DFT results

Within r2SCAN+rVV10, trigonal stannic selenide (P-3m1, No. 164) is found to have an exfoliation energy of 16.9 meV/Å², an exfoliation energy of 71 meV/atom and a layer ionisation energy of 6.33 eV.
V3SBr4Cl3 (Cm) was studied in r2SCAN+U+rVV10, where its exfoliation energy equals 13.9 meV/Å², its exfoliation energy equals 57 meV/atom, its layer step in vacuum level equals 0.14 eV, its layer thickness between outermost nuclei equals 2.91 Å and its layer spacing in the crystal equals 5.94 Å.
Within r2SCAN+rVV10, HfSnF6 (P2/c) is found to have an exfoliation energy of 23.3 meV/Å², an exfoliation energy of 60 meV/atom and an exfoliation energy without relaxing the layer of 38.9 meV/Å².
Within r2SCAN+rVV10, monoclinic PdSbSe4 (C2/m, No. 12) is found to have an exfoliation energy of 21.4 meV/Å², an exfoliation energy of 86 meV/atom, an exfoliation energy from a better stacking of 23.6 meV/Å², a layer states at Fermi level of 0.45 per eV per atom and a layer work function of 5.09 eV.